crystal, case, functional, minimum bond distance r_min(Si–Co) [Å], largest bond length d(Si–Co) [Å], surface–adsorbate Si–N bond length [Å]
"CoSi2(111) (bare, Si-Co-Si termination)", "surface Si atom (bonded to 3 Co, and to N of the adsorbate; 0.1 Å above the adsorbate-free surface's top heavy atom) beside intact adsorbed ZrCp(NMe2)3, coverage 0.91 per nm²", r²SCAN+rVV10, 2.26, 2.31, 1.88